Computed values

At the PBEsol (partly with r2SCAN force constants) + T-matrix and Boltzmann transport level, Li on the C site (Li_{C}) in β-silicon carbide (q = +1, spin moment 2 μB, Li relaxed off-site into an interstitial-vacancy-like configuration, without phonon-carrier scattering) (remark: the same calculation in r2SCAN missed its lab check on dopants that give free carriers; the defect's scattering is probably a little low; leaves out scattering by the defect's spin or reorientation; may not be converged in the phonon mesh; from a small supercell, whose images affect the defect strongly; rough, as an atom is too loosely held to be harmonic; sensitive to a small gap between the defect's levels) shows a n_defect for a 10% reduction in κL at 300 K of 6.1e+17 per cm³ and a n_defect for a 50% reduction in κL at 300 K of 1.2e+19 per cm³.